* amorphous Al2O3 with 7.2 OH per nm², reaction O-[C3H9Si]* + MoO2Cl2 → O-MoO2Cl* + [C3H9Si]Cl at a full inhibitor layer of chlorotrimethylsilane (bound by SiMe3Cl + H* → SiC3H9* + HCl; 2.7 per nm²), less one molecule per cell,, 1.11 nm² cell: r²SCAN+rVV10 (remark: one patch of a glass that a learned potential made; the slab has a lower form) r‡(Si–Cl) for the reacting atoms 2.40 Å, r‡(Mo–O) for the reacting atoms 1.96 Å, r‡(Si–O) for the reacting atoms 2.07 Å, r‡(Mo–Cl) for the reacting atoms 2.53 Å
* amorphous ternary oxide containing gallium and zinc in a mole ratio of 2 to 1, O atom (of those within 4 Å) whose 1s level changes most at an O vacancy holding one H (charge +1): LAK ΔSCF on r²SCAN geometries (remark: not checked against measurements; a learned potential made the glass; some sites include a lasting rearrangement of the glass) 1-sigma scatter of the oxygen 1s core-electron binding energy shift (ΔCEBE) across 6 sites 0.72 eV
* a-SiO2 with an OH site density of 4.1 sites/nm², reaction O-H* + MoOCl4 → O-MoOCl3* + HCl at a full inhibitor layer of butylphosphonic acid (bound by BuPO3H2 + OH* → PC4H10O3* + H2O; 3.4 per nm²), less one molecule per cell,, at a gas pressure of 10 Pa, in a 1.45 nm² simulation cell: transition-state theory on HSE06-D3(BJ)//r²SCAN+rVV10 (remark: not checked against measurements; one patch of a glass that a learned potential made; the slab has a lower form; with estimated vibrations) log10 of the net rate per site in s⁻¹ at 250 °C, for this reaction in the absence of competing ones -8.8, log10 of the net rate per site in s⁻¹ at 400 °C, for this reaction in the absence of competing ones -6.4, log10 of the net rate per site in s⁻¹ at 550 °C, for this reaction in the absence of competing ones -5.4
* iron interstitial embedded in the layer of an unsupported 2H-WSe2 monolayer: DFT-HSE06 (remark: the same atoms are lower as another defect; not checked against measurements) binding energy of the free neutral atom to the sheet (positive if bound) -0.60 eV